Calculated properties

DFT (LDA) gives tetragonal Ni2CaSi2 (I4/mmm) an average DOS within approximately ±0.2 eV of the Fermi level of 0.568 states/eV per atom.